Pb3MgSe2Te2 in R3m / PBEsol / formation enthalpy: -0.57 eV atom⁻¹
KAuSeS in Pmc21 / r2SCAN / formation enthalpy: -0.71 eV atom⁻¹
YSbO2S in P3m1 / PBEsol / formation enthalpy: -2.06 eV atom⁻¹
ZrSi2C3 in Pmm2 / PBEsol / formation enthalpy: -0.01 eV atom⁻¹
WSn in P6/mmm / HSE06 (remark: doubtful: it includes the strain energy of another functional's geometry) / formation enthalpy: 0.40 eV atom⁻¹
SrBaCu2As2 in P-3m1 / PET-OMat-S (machine-learned potential) / formation enthalpy: -0.77 eV atom⁻¹
ZrSnSe2Te2 in P3m1 / vdW-DF2 / formation enthalpy: -0.61 eV atom⁻¹
GeSi3 in I-42d / WC (remark: doubtful: it includes the strain energy of another functional's geometry) / formation enthalpy: 0.00 eV atom⁻¹
rutile TiO2 in P42/mnm / r2SCAN / formation enthalpy: -3.36 eV atom⁻¹; vs observed: formation enthalpy = -912 kJ/mol (rutile, 298 K)
Lu4SiGe3S4 in I-42m / r²SCAN+SOC / formation enthalpy: -1.44 eV atom⁻¹
LiHfRhGe in F-43m / PET-OMAD-S (machine-learned potential) / formation enthalpy: -0.73 eV atom⁻¹
CuCoPd2As2 in P-4m2 / PET-OMat-S (machine-learned potential) / formation enthalpy: -0.19 eV atom⁻¹
AsP3 in P-3m1 / RPA@r²SCAN / formation enthalpy: 0.04 eV atom⁻¹
Mn2OsAl3 in P4/mmm / LDA (remark: doubtful: it includes the strain energy of another functional's geometry) / formation enthalpy: -0.22 eV atom⁻¹
copper thiophosphate (Cu3PS4) in P-43m / rSCAN / formation enthalpy: -0.35 eV atom⁻¹
Ti2H in C2/m / RPA@r²SCAN / formation enthalpy: -0.18 eV atom⁻¹
CdO in R3m / LDA (remark: doubtful: it includes the strain energy of another functional's geometry) / formation enthalpy: -1.15 eV atom⁻¹; vs observed: CdO (monteponite, Fm-3m): formation enthalpy = -61.7 kcal/mol, or -1.34 eV/atom (298 K)
Hf3Ag in P4/mmm / PET-OMat-S (machine-learned potential) / formation enthalpy: -0.06 eV atom⁻¹
Li2LuAlO4 in I-42m / PBEsol / formation enthalpy: -2.82 eV atom⁻¹
MgZnGe2As4 in Pc / r2SCAN / formation enthalpy: -0.28 eV atom⁻¹
TiNiIn in P63/mmc / PET-OMat-S (machine-learned potential) / formation enthalpy: -0.25 eV atom⁻¹
VWO5 in P4/n / r²SCAN+D3(BJ)-ATM / formation enthalpy: -2.43 eV atom⁻¹
Ti2NbRhAl4 in Pmmm / HSE06 (remark: doubtful: it includes the strain energy of another functional's geometry) / formation enthalpy: -0.61 eV atom⁻¹
Nb3Al5 in Fmm2 / PBEsol / formation enthalpy: -0.16 eV atom⁻¹
YBO2Se in Cmc21 / SevenNet-l3i5 (machine-learned potential) / formation enthalpy: -2.49 eV atom⁻¹
CsTlIn2Cl4 in P2/m / vdW-DF2 / formation enthalpy: -1.64 eV atom⁻¹
Ba2SnF8 in C2/m / PET-MAD-S 1.6 (machine-learned potential) / formation enthalpy: -3.58 eV atom⁻¹
SrCuGaN in P4/nmm / PBEsol / formation enthalpy: -0.45 eV atom⁻¹
Y2CuGa3 in Cm / r2SCAN (remark: doubtful) / formation enthalpy: -0.68 eV atom⁻¹
La3BiSe3 in C2/m / AM05 (remark: doubtful: it includes the strain energy of another functional's geometry) / formation enthalpy: -1.63 eV atom⁻¹
InGaSb2 in Pmm2 / PBEsol+D3(BJ) (remark: doubtful: it includes the strain energy of another functional's geometry) / formation enthalpy: 0.01 eV atom⁻¹
ZnSnSSe in R-3m / PBEsol / formation enthalpy: -0.43 eV atom⁻¹